First-principles data

Within PBEsol on HSE06 geometries, Tc on Ti's site in rutile TiO2 (P42/mnm) (charge +1, spin 1, about C2 symmetry) is found to have a combined contribution of all oxygen atoms to the net spin magnetisation of 0.44 electrons, a combined contribution of all technetium atoms to the net spin magnetisation of 1.34 electrons and a combined contribution of all titanium atoms to the net spin magnetisation of 0.22 electrons.